Simulation summary

intermetallic La12Ni6Cd [Im-3, no. 204] | r²SCAN | bulk modulus 39 GPa